Calculated properties

In2GaBAs4 (I-4), -2% biaxial strain in the (100) plane | PBE+D3(BJ) | computed band gap: 0.48 eV